Calculated properties

With r²SCAN, we obtain for the $\mathrm{V_{Hf}}$–$\mathrm{H_{i}}$ complex in monoclinic hafnia (charge -1, at a 3-fold site of O, C1 symmetry, atom: the defect's O, with 1 O and 2 Hf as neighbours) (remark: the structure may be metastable in r2SCAN; the structure changed as it relaxed) a maximum eigenvalue of the atom's 3×3 on-site Hessian block (all other atoms frozen) of 30.1 eV/Å², an on-site force constant along the intermediate principal axis (all other atoms fixed) of 17.9 eV/Å² and a self-force constant along the softest principal axis with the rest of the lattice frozen of 4.54 eV/Å². With r²SCAN, we obtain for N on Si's site next to interstitial H in diamond cubic Si (space group Fd-3m) (charge 0, C3v symmetry, atom: the defect's N, with 3 Si and 1 H as neighbours) a maximum eigenvalue of the atom's 3×3 on-site Hessian block (all other atoms frozen) of 19.3 eV/Å², an on-site force constant along the intermediate principal axis (all other atoms fixed) of 18.7 eV/Å² and a self-force constant along the softest principal axis with the rest of the lattice frozen of 6.46 eV/Å². With r²SCAN, we obtain for Si-site vanadium complexed with the F interstitial in 4H-silicon carbide (4H polytype, charge +1, Cs symmetry, atom: the defect's F, with 1 C and 1 V as neighbours) (remark: further local modes may be missing) a maximum eigenvalue of the atom's 3×3 on-site Hessian block (all other atoms frozen) of 42.1 eV/Å², an on-site force constant along the intermediate principal axis (all other atoms fixed) of 4.27 eV/Å² and a self-force constant along the softest principal axis with the rest of the lattice frozen of 2.12 eV/Å². With r²SCAN, we obtain for the $\mathrm{C_{O}}$–$\mathrm{Zr_{Al}}$ complex in alpha-aluminum oxide (space group R-3c, no. 167) (charge -1, C1 symmetry, atom: the defect's C, with 3 Al and 1 Zr as neighbours) a maximum eigenvalue of the atom's 3×3 on-site Hessian block (all other atoms frozen) of 42.4 eV/Å², an on-site force constant along the intermediate principal axis (all other atoms fixed) of 30.2 eV/Å² and a self-force constant along the softest principal axis with the rest of the lattice frozen of 15.9 eV/Å². Calculations on the $\mathrm{Mg_{Si}}$–$\mathrm{P_{Si}}$ complex in β-silicon nitride (charge -1, C1 symmetry, atom: the defect's P, with 4 N as neighbours) with r²SCAN (remark: further local modes may be missing) yield a maximum eigenvalue of the atom's 3×3 on-site Hessian block (all other atoms frozen) of 61.3 eV/Å², an on-site force constant along the intermediate principal axis (all other atoms fixed) of 43.0 eV/Å² and a self-force constant along the softest principal axis with the rest of the lattice frozen of 38.2 eV/Å². With r²SCAN, we obtain for N on O's site next to N on O's site in InGaZnO4 (space group P2/m) (Ga and Zn ordered in rows, charge -1, C1 symmetry, atom: the defect's N with the shorter distance to its nearest Ga, with 2 Ga and 2 Zn as neighbours) a maximum eigenvalue of the atom's 3×3 on-site Hessian block (all other atoms frozen) of 26.9 eV/Å², an on-site force constant along the intermediate principal axis (all other atoms fixed) of 21.5 eV/Å² and a self-force constant along the softest principal axis with the rest of the lattice frozen of 11.3 eV/Å². Calculations on the $\mathrm{H_{i}}$ defect in wurtzite zinc oxide (space group P6$_{3}$mc, no. 186) (charge +1, C3v symmetry, atom: the defect's H, with 1 O as neighbours) with r²SCAN yield a maximum eigenvalue of the atom's 3×3 on-site Hessian block (all other atoms frozen) of 47.8 eV/Å², an on-site force constant along the intermediate principal axis (all other atoms fixed) of 1.25 eV/Å², a self-force constant along the softest principal axis with the rest of the lattice frozen of 1.22 eV/Å² and a H − D isotopic difference in harmonic zero-point vibrational energy (ZPVE) of 83 meV. Calculations on the $\mathrm{N_{O}}$–$\mathrm{Ta_{Zr}}$ complex in monoclinic zirconium dioxide (charge 0, at a 4-fold site of O, C1 symmetry, atom: the defect's N, with 1 Ta, 3 Zr and 3 O as neighbours) with r²SCAN yield a maximum eigenvalue of the atom's 3×3 on-site Hessian block (all other atoms frozen) of 24.9 eV/Å², an on-site force constant along the intermediate principal axis (all other atoms fixed) of 14.9 eV/Å² and a self-force constant along the softest principal axis with the rest of the lattice frozen of 12.1 eV/Å².